Cr4Si2O7Cl2 in Pc | r2SCAN+U | average volume of chromium atoms by Bader partitioning: 12.4 Å^3 | average volume of silicon atoms by Bader partitioning: 2.8 Å^3 | average volume of oxygen atoms by Bader partitioning: 14.5 Å^3 | average volume of chlorine atoms by Bader partitioning: 28.6 Å^3
LaYRu in I4mm | r2SCAN+rVV10 | asymmetry parameter of the electric field gradient at Ru: 0.00 | magnitude of the Ru quadrupole coupling constant: 61.9 MHz | maximum ruthenium nuclear quadrupole resonance (NQR) frequency: 18.6 MHz